Calculated properties

[PBE0-D3(BJ)//ωB97X-D3(BJ)] gas-phase dissociation Ti(GeH3)(NMe2)3 → Ti(NMe2)3 + GeH3 (remark: not checked against measurements): energy required to break the bond at T = 0 K = 2.46 eV
[ωB97M-V//ωB97X-D3(BJ)] gas-phase dissociation TeH(hmds) → Te(hmds) + H, hmds: bis(trimethylsilyl)amido (remark: not checked against measurements): energy required to break the bond at T = 0 K = 2.55 eV
[CCSD(T)//ωB97X-D3(BJ)] Hf(GeH3)Cl3(g) dissociating to HfCl3(g) and GeH3(g) (remark: not checked against measurements): energy required to break the bond at T = 0 K = 2.66 eV
[ωB97M-V//ωB97X-D3(BJ)] the gas-phase dissociation PdH(hfac) → PdH + hfac, hfac: hexafluoroacetylacetonato (remark: not checked against measurements): energy required to break the bond at T = 0 K = 2.71 eV
[CCSD(T)//ωB97X-D3(BJ)] Ni(CO)3(PH3)(g) dissociating to Ni(CO)2(PH3)(g) and CO(g) (remark: not checked against measurements; some of this molecule's thresholds have a large triples correction): energy required to break the bond at T = 0 K = 1.36 eV
[r2SCAN-D4//ωB97X-D3(BJ)] gas-phase dissociation ScCl3(NMe3) → ScCl3 + NMe3 (remark: not checked against measurements): energy required to break the bond at T = 0 K = 1.81 eV
[r2SCAN-D4//ωB97X-D3(BJ)] the gas-phase dissociation LaCl2(OEt) → LaCl(OEt) + Cl (remark: not checked against measurements): energy required to break the bond at T = 0 K = 5.25 eV
[PBE0-D3(BJ)//ωB97X-D3(BJ)] the gas-phase dissociation Hf(OMe)4(SMe2) → Hf(OMe)3(SMe2) + OCH3 (remark: not checked against measurements): energy required to break the bond at T = 0 K = 4.85 eV
[CCSD(T)//ωB97X-D3(BJ)] PtBr2(CO)2(g) dissociating to PtBr2(CO)(g) and CO(g) (remark: not checked against measurements): energy required to break the bond at T = 0 K = 1.69 eV
[PBE0-D3(BJ)//ωB97X-D3(BJ)] gas-phase Pt(NH2)(pentane-2,4-dionato) → Pt(NH2) + pentane-2,4-dionato, acac: acetylacetonato (remark: not checked against measurements): energy required to break the bond at T = 0 K = 3.53 eV
[PBE0-D3(BJ)//ωB97X-D3(BJ)] gas-phase dissociation Co(CO)2(NO)(SMe2) → Co(CO)(NO)(SMe2) + CO (remark: not checked against measurements): energy required to break the bond at T = 0 K = 1.35 eV
[ωB97M-V//ωB97X-D3(BJ)] gas-phase dissociation SbH(NEtMe)2 → Sb(NEtMe)2 + H (remark: not checked against measurements): energy required to break the bond at T = 0 K = 2.71 eV
[PBE0-D3(BJ)//ωB97X-D3(BJ)] the gas-phase dissociation MgCp(CF3) → MgCp + CF3 (remark: not checked against measurements): energy required to break the bond at T = 0 K = 2.74 eV
[ωB97M-V//ωB97X-D3(BJ)] gas-phase dissociation MnCp(CO)2(N2) → MnCp(CO)(N2) + CO (remark: not checked against measurements; the double hybrid and the other functionals disagree; a ground state's spin is unsure): energy required to break the bond at T = 0 K = 1.56 eV
[r2SCAN-D4//ωB97X-D3(BJ)] gas-phase dissociation CoCp(PF3) → Co(PF3) + Cp (remark: not checked against measurements): energy required to break the bond at T = 0 K = 4.07 eV
[r2SCAN-D4//ωB97X-D3(BJ)] gas-phase dissociation NbF4(OiPr) → NbF3(OiPr) + F (remark: not checked against measurements): energy required to break the bond at T = 0 K = 5.58 eV
[ωB97M-V//ωB97X-D3(BJ)] gas-phase dissociation Pt(CO)3(SMe2) → Pt(CO)2(SMe2) + CO (remark: not checked against measurements): energy required to break the bond at T = 0 K = 0.64 eV
[r2SCAN-D4//ωB97X-D3(BJ)] gas-phase dissociation VEt3(OH) → VEt2(OH) + C2H5 (remark: not checked against measurements): energy required to break the bond at T = 0 K = 2.06 eV
[B2GP-PLYP-D3(BJ)//ωB97X-D3(BJ)] the gas-phase dissociation Fe(OAc)3 → Fe(OAc)2 + OAc (remark: not checked against measurements): energy required to break the bond at T = 0 K = 2.76 eV
[ωB97M-V//ωB97X-D3(BJ)] the gas-phase dissociation V(NtBu)I3 → VI3 + NtBu (remark: not checked against measurements; the double hybrid and the other functionals disagree): energy required to break the bond at T = 0 K = 3.63 eV
[r2SCAN-D4//ωB97X-D3(BJ)] gas-phase dissociation MgCp(NHtBu) → MgCp + NHtBu (remark: not checked against measurements): energy required to break the bond at T = 0 K = 3.06 eV
[B2GP-PLYP-D3(BJ)//ωB97X-D3(BJ)] gas-phase dissociation SbCl3(SMe2) → SbCl3 + Me2S (remark: not checked against measurements): energy required to break the bond at T = 0 K = 0.46 eV
[r2SCAN-D4//ωB97X-D3(BJ)] gas-phase dissociation Mn(EtCp)(OH) → Mn(OH) + EtCp (remark: not checked against measurements): energy required to break the bond at T = 0 K = 3.00 eV
[B2GP-PLYP-D3(BJ)//ωB97X-D3(BJ)] gas-phase dissociation Hf(allyl)(NMe2)3 → Hf(allyl)(NMe2)2 + NMe2 (remark: not checked against measurements): energy required to break the bond at T = 0 K = 3.64 eV